DFT results

Formula & System & Functional & Remark & Result \\
\hline
the reaction AlBrI* → AlI* + Br* on Al-terminated γ-TiAl(110) & - & r2SCAN+rVV10//rev-vdW-DF2 & this method puts whole depositions too far uphill; the slab's lower magnetic state isn't used & energy of reaction with all species adsorbed separately 0.25 eV \\
non-crystalline Si3N4 with 4.3 surface NH2 and 4.3 surface NH per square nanometer & reaction Mo(NtBu)2(NMe2)2 → MoC12H30N4* (in which the surface's N-Si bond parts; Mo(NtBu)2(NMe2)2 = bis(tert-butylimido)bis(dimethylamido)molybdenum), in-plane cell area 2.33 nm² & optB88-vdW//r2SCAN+rVV10 & not checked against measurements; its edge-sharing tetrahedra may be unusually reactive; one patch of a glass that a learned potential made; other bonds change too; the slab has a lower form & reaction energy from the separated reactants to the adsorbed products, with the surface annealed -1.93 eV \\
formation of SiI2N(C(CH3)(NCH(CH3)2))(CH(CH3)2)* and I* from SiI3N(C(CH3)(NCH(CH3)2))(CH(CH3)2)* on the CoSi2(111) surface terminated by Si atoms & - & RPBE//rev-vdW-DF2 & not checked against measurements; a lower, chelated state may have been missed & energy of reaction with all species adsorbed separately -1.16 eV \\
Cu (110) surface, no adsorbates & etch step Cl2(g) → 2 Cl (each on 2 Cu) (Cl2 breaking its Cl-Cl bond), 1.08 nm² slab cell & RPBE//r2SCAN+rVV10 & not checked against measurements & reaction energy from the separated reactants to the product -3.70 eV \\
conversion of the ring species cyclo[CH2CH2CH2CH2CH2CH2]* to cyclo[CH2CH2CH2CH2CH2CH]* with release of H* onto Ir(211) & - & RPBE//rev-vdW-DF2 & not checked against measurements & energy of reaction with all species adsorbed separately -0.44 eV \\
amorphous TiO2 & reaction Ti-O + HF → Ti-F + H-O of one molecule with one Ti-O bond, at one 1.88 Å bond picked for a low transition state, with the attacked Ti bonded to 6 O, and the leaving O to 3 Ti at angles of 94° and 131° to the bond & r2SCAN+rVV10 & this method missed its lab check on reaction energies; a learned potential made the glass; other bonds change too; the search is unsure in glasses with a metal; the attacked bond doesn't fully break & energy of reaction from the separated gas molecule and glass, negative when energetically favored -0.50 eV \\
the reaction Ni(acac)* → Ni(CH3C(O)CHC(CH2)O)* + H* on Ni/Si-terminated NiSi(111) & acac: acetylacetonate & optB88-vdW//rev-vdW-DF2 & this method puts whole depositions too far uphill & energy of reaction with all species adsorbed separately -0.09 eV \\
the reaction RhH(PF3)3* → Rh(PF3)3* + H* on Rh(111) & - & rev-vdW-DF2 & this method puts whole depositions too far uphill; a bond is so stretched that an adsorbate may be little more than its pieces & energy of reaction with all species adsorbed separately -0.35 eV \\
dissociation of adsorbed MoO(CH3)Cl2 into adsorbed MoO(CH3)Cl and Cl on Mo(110) & - & r2SCAN+rVV10//rev-vdW-DF2 & this method puts whole depositions too far uphill; a bond is so stretched that an adsorbate may be little more than its pieces & energy of reaction with all species adsorbed separately -0.54 eV \\
dissociation of adsorbed CCN into adsorbed C2 and N on Ru(0001) & - & rev-vdW-DF2 & not checked against measurements & energy of reaction with all species adsorbed separately -0.94 eV \\
hydroxylated m-ZrO2(-111) slab carrying 4.5 bridging OH per nm² & reaction O-H* + HfCl4 → O-HfCl3* + HCl at a full inhibitor layer of butanal (bound by butanal + H* → C4H9O*; 3.0 per nm²), less one molecule per cell,, in-plane cell area 1.33 nm² & HSE06-D3(BJ)//r2SCAN+rVV10 & not checked against measurements & E(separated products) − E(separated reactants) -1.91 eV \\
SiCl3N(CH3)2* → N(CH3)2* + SiCl3* over Ni-terminated δ-Ni2Si (100) (b < a < c) & - & RPBE//rev-vdW-DF2 & not checked against measurements & energy of reaction with all species adsorbed separately -0.45 eV \\
W native oxide, modeled as a-WO3 with 4.1 OH/nm² & reaction O-H* + Hf(NO3)4 → O-Hf(NO3)3* + HNO3, in-plane cell area 1.46 nm² & HSE06-D3(BJ)//r2SCAN+rVV10 & not checked against measurements; one patch of a glass that a learned potential made; the path is probably at a poor site & ΔE_rxn (separated reactants → adsorbed products) -1.08 eV; E(separated products) − E(separated reactants) -1.09 eV; E_des of the gaseous product -0.02 eV \\
fragmentation of surface-bound CHOH into surface-bound CH and OH on the Si-terminated (021) plane of C49-type TiSi2 (a shortest, b longest) & - & RPBE//rev-vdW-DF2 & not checked against measurements & energy of reaction with all species adsorbed separately -2.16 eV \\
the reaction Sc(Me-amd)2* → Sc(CH3NC(CH3)NCH2)(Me-amd)* + H* on Al/Sc-terminated Al3Sc(111) & Me-amd: N,N'-dimethylacetamidinate & RPBE//rev-vdW-DF2 & this method puts whole depositions too far uphill & energy of reaction with all species adsorbed separately 0.13 eV \\
methylated amorphous SiO2 as a model for SiOCH, with 2.8 Si–CH3 nm⁻² and 1.4 OH nm⁻² & reaction O-H* + Si2Cl6 → O-SiCl3* + SiHCl3, in-plane cell area 1.45 nm² & optB88-vdW//r2SCAN+rVV10 & not checked against measurements; one patch of a glass that a learned potential made; the slab may have a lower form & ΔE_rxn (separated reactants → adsorbed products) -2.17 eV; E(separated products) − E(separated reactants) -1.44 eV; E_des of the gaseous product 0.74 eV \\
H-terminated Si(001)-(2×1) stepped surface whose SB step edges are rebonded & reaction SiHCl(g) + H* → SiH2Cl* (insertion in a surface bond) at a surface Si atom that is rebonded to a step, in-plane supercell area 4.73 nm² & HSE06-D3(BJ)//r2SCAN+rVV10 with a ωB97M-V cluster correction & not checked against measurements; other bonds change too; the product isn't quite the equation's & reaction energy relative to the separated reactants -0.72 eV \\
surface reaction I2(ads) → 2 I(ads) on Si-terminated IrSi(011) (lattice constants b < a < c) & - & optB88-vdW//rev-vdW-DF2 & not checked against measurements & energy of reaction with all species adsorbed separately -1.82 eV \\
the reaction AlH2(CH2CHCH2)* → AlH(CH2CHCH2)* + H* on Al/Rh-terminated RhAl(110) & - & rev-vdW-DF2 & this method puts whole depositions too far uphill & energy of reaction with all species adsorbed separately -0.14 eV \\
amorphous HfO2 with 6.7 OH per nm² & reaction SnCl4 → SnCl3* + Cl*, 1.19 nm² cell & rev-vdW-DF2//r2SCAN+rVV10 & not checked against measurements; one patch of a glass that a learned potential made & ΔE_rxn (separated reactants → adsorbed products) -1.36 eV \\
*CH3N(C)CH2CH2N(CH2)CH3 → *CH3N(C)CH2CH2N(CH)CH3 + *H on the Al/Co-terminated CoAl(110) facet & - & rev-vdW-DF2 & not checked against measurements & energy of reaction with all species adsorbed separately -0.37 eV \\
I loss from SiI3CH3* to give SiI2CH3* and I* on the Si-terminated (10-11) facet of hexagonal-phase MoSi2 & - & rev-vdW-DF2 & not checked against measurements; the surface itself rearranges & energy of reaction with all species adsorbed separately -1.30 eV \\
F atom transfer from adsorbed Al(CH3)2ClF to the Al-terminated RuAl(100) surface, leaving Al(CH3)2Cl* & - & optB88-vdW//rev-vdW-DF2 & this method puts whole depositions too far uphill & energy of reaction with all species adsorbed separately 0.30 eV \\
clean (100) surface of TiN & reaction [C4H9O3P]H* + HfCl4 → [C4H9O3P]HfCl3* + HCl at a full inhibitor layer of butylphosphonic acid (bound by BuPO3H2 → PC4H10O3* + ½ H2; 5.6 per nm²), less one molecule per cell,, in-plane cell area 1.78 nm² & rev-vdW-DF2//r2SCAN+rVV10 & not checked against measurements & ΔE_rxn (separated reactants → adsorbed products) 0.96 eV \\